r2SCAN+rVV10, against HSE06's band edges predicts that the Al_i defect in CdAg2SiTeSe3 (space group Cm) has an energy separation between the deepest defect level and the nearest band edge of 0.55 eV.